Simulation summary

Crystal	Symmetry	Functional	Formation enthalpy [eV atom⁻¹]
Na2NiFeO4	C2/m	r2SCAN+U	-1.57